## methylated amorphous SiO2 with 2.8 × 10¹⁴ Si-CH3/cm² and 1.4 × 10¹⁴ OH/cm² (SiOCH model), reaction O-[C4H12NSi]* + Ru(acac)3 → O-Ru(acac)2* + [C4H12NSi]acac (Ru(acac)3 = tris(acetylacetonato)ruthenium) at a full inhibitor layer of bis(dimethylamino)dimethylsilane (bound by SiMe2(NMe2)2 + H* → SiC4H12N* + C2H7N; 0.7 per nm²), 1.45 nm² slab cell, gas phase at 10 Pa
transition-state theory on r²SCAN+rVV10 results
remark: not checked against measurements; a higher saddle may lie on the way; crowded by its periodic images; one patch of a glass that a learned potential made; the slab may have a lower form; with estimated vibrations
log10 of the prefactor of the reaction from the adsorbed state in s⁻¹ (250 °C): 10.5
log10 of the rate constant of the reaction from the adsorbed state in s⁻¹ (250 °C): -24.0

## bare W(110), reaction HfCp(NMe2)3 → Hf(C5H5)(NMe2)2* + NMe2* (HfCp(NMe2)3 = (cyclopentadienyl)tris(dimethylamido)hafnium) at a full inhibitor layer of benzenethiol (bound by PhSH → C6H5* + S* + ½ H2; 2.0 per nm²), 1.48 nm² cell, gas at 10 Pa
transition-state theory on r²SCAN+rVV10 results
remark: not checked against measurements; the inhibitors move aside, over an unknown barrier; with estimated vibrations
log10 of the prefactor of the reaction from the adsorbed state in s⁻¹ (250 °C): 8.2
log10 of the rate constant of the reaction from the adsorbed state in s⁻¹ (250 °C): -15.1

## clean Ru(0001) surface, reaction Ta(NtBu)(NMe2)3 → Ta(NtBu)(NMe2)2* + NMe2* (Ta(NtBu)(NMe2)3 = (tert-butylimido)tris(dimethylamido)tantalum) at a full inhibitor layer of (dimethylamino)trimethylsilane (bound by SiMe3(NMe2) → SiC5H14N* + ½ H2; 1.9 per nm²), 1.57 nm² slab cell, gas phase at 10 Pa
transition-state theory on r²SCAN+rVV10 results
remark: not checked against measurements; from a constrained structure, not a true saddle; the inhibitors move aside, over an unknown barrier; with estimated vibrations
log10 of the prefactor of the reaction from the adsorbed state in s⁻¹ (250 °C): 9.3
log10 of the rate constant of the reaction from the adsorbed state in s⁻¹ (250 °C): -7.9